Formula  System  Method  Remark  Quadrupole coupling C_Q of ¹⁷O [MHz]  Field-gradient asymmetry η
low-density amorphous InGaZnO$_4$ (5.53 g/cm³)  O atom (bonded to 1 In, 1 Ga and 2 Zn; 2.30 Å from the defect) at an O vacancy (charge +2; the missing O was bonded to 3 Ga and 1 Zn; nearest metals Ga at 2.1 Å, Zn at 2.3 Å, Ga at 2.4 Å, Ga at 2.4 Å and Ga at 3.1 Å)  DFT (r2SCAN)  such values missed their lab check; a learned potential made the glass; the sign means little, as η is near 1  -2.09  0.97